Within DD-r2SCANH with spin-orbit coupling, CsAlTiO4 [F-43m] is found to have a minimum direct energy gap less the fundamental gap with the dielectric-dependent hybrid DD-r²SCANH of 0.00 eV.
Within r2SCAN+D4, 2H-MoSe2 is found to have a density of 6.76 g/cm³ and a decomposition energy ΔE_d (compound minus competing phases) of -235 meV atom⁻¹. Experiment gives it a density of 6.9 g/cm³.